r2SCAN+rVV10 gives a single O2 molecule on freestanding monolayer h-BN with a pore formed by removing one N atom and its three neighbors and replacing the 6 edge atoms with O (in its physisorption well) a O-O bond length in the molecule of 1.223 Å, a largest displacement of an atom of the sheet of 0.05 Å and a net spin moment of 2 μB.